rVV10 predicts that Ti₂Ge [I4/mmm] has a density of states within about 0.4 eV of the Fermi energy of 0.961 states/eV per atom.

HSE06 hybrid DFT predicts that LaZn₄ [Cmcm] has a density of states within about 0.4 eV of the Fermi energy of 0.479 states/eV per atom.

WC gives a molybdenum-on-iron substitution in MnFe [P-6m2] (1-in-18 replacement) a density of states within about 0.4 eV of the Fermi energy of 1.221 states/eV per atom.

r2SCAN meta-GGA gives a neutral gold monovacancy in Ti₆PtAu [Pm-3] (supercell size: 32 atoms) a density of states within about 0.4 eV of the Fermi energy of 1.124 states/eV per atom.

DFT-LDA gives Cu₂GeSSe₂ [Cm] a density of states within about 0.4 eV of the Fermi energy of 0.260 states/eV per atom.

DFT (PBEsol) predicts that an antimony-on-titanium substitution (3-fold site) in Ti₃AlC₂ [P6₃/mmc] (1-in-24 replacement) has a density of states within about 0.4 eV of the Fermi energy of 0.334 states/eV per atom.

r²SCAN+SOC gives Sn₂GeSi [Pm] a density of states within about 0.4 eV of the Fermi energy of 0.060 states/eV per atom.

optB88-vdW gives Hf4AlGaS [P-1] a density of states within about 0.4 eV of the Fermi energy of 0.627 states/eV per atom.

HSE06 hybrid DFT gives a neutral tantalum monovacancy in a sheet of Zr₂TaSe₆ (supercell size: 36 atoms) a density of states within about 0.4 eV of the Fermi energy of 0.186 states/eV per atom.

v2-sregTM gives neutral antisite hafnium on the aluminum sublattice (site 2 of 3) in HfRh₆Al₅ [C2/m] (supercell size: 36 atoms) a density of states within about 0.4 eV of the Fermi energy of 0.435 states/eV per atom.

r2SCAN meta-GGA gives Ti3Ru2Cu [P4/mmm] a density of states within about 0.4 eV of the Fermi energy of 0.639 states/eV per atom.

vdW-DF2 predicts that a neutral indium monovacancy (7-fold site) in Ba₃Mg₂In₇ [C2/m] (supercell size: 36 atoms) has a density of states within about 0.4 eV of the Fermi energy of 0.503 states/eV per atom.

r²SCAN+SOC gives YPt₂Pd₃ [C2/m] a density of states within about 0.4 eV of the Fermi energy of 0.711 states/eV per atom.

AM05+SOC predicts that WCo₂Ni [P4/mmm] has a density of states within about 0.4 eV of the Fermi energy of 0.852 states/eV per atom.

r²SCAN+SOC predicts that a neutral Au-on-Ru antisite in RuAuZn2 [P4/mmm] (32-atom cell) has a density of states within about 0.4 eV of the Fermi energy of 0.327 states/eV per atom.

HSE06 hybrid DFT predicts that Mg substituting for La in LaCuO3 [R-3c] (25% Mg) has a density of states within about 0.4 eV of the Fermi energy of 0.182 states/eV per atom.

DFT (PBEsol) gives V5B2Ge [Fmmm] (remark: doubtful: it relaxed to a cell whose proportions differ from the given one's by over 8%) a density of states within about 0.4 eV of the Fermi energy of 0.473 states/eV per atom.

DFT (PBEsol) predicts that an indium-on-magnesium substitution in CaMg₂Pd₉ [P4/mmm] (1-in-4 replacement) has a density of states within about 0.4 eV of the Fermi energy of 0.822 states/eV per atom.

SCAN+rVV10 gives a neutral tellurium monovacancy (next to 1 Cu and 2 Pt) in PtCuTe₄ [P2/m] (supercell size: 48 atoms) a density of states within about 0.4 eV of the Fermi energy of 0.464 states/eV per atom.

HSE06 hybrid DFT predicts that a silver-on-platinum substitution in Sc₄Pt₂PdCu [R-3m] (1-in-8 replacement) has a density of states within about 0.4 eV of the Fermi energy of 0.471 states/eV per atom.

optB88-vdW gives a nitrogen-on-carbon substitution (site 2 of 2) in Ti₅Al₂C₃ [R-3m] (doped with 16.7% nitrogen) a density of states within about 0.4 eV of the Fermi energy of 0.377 states/eV per atom.

HSEsol gives Sc₂CoSi₂ [C2/m] a density of states within about 0.4 eV of the Fermi energy of 0.465 states/eV per atom.

DFT (PBEsol) predicts that CrFe₅Pd₂ [I4/mmm] (remark: doubtful) has a density of states within about 0.4 eV of the Fermi energy of 1.034 states/eV per atom, a DOS spin polarization near EF of -18.29 % and a highest spin moment of any atom of 2.157 μ_B.

r2SCAN meta-GGA predicts that Ta substituting for Cu in Cu2Al3 [P-3m1] (1 in 18) has a density of states within about 0.4 eV of the Fermi energy of 0.259 states/eV per atom.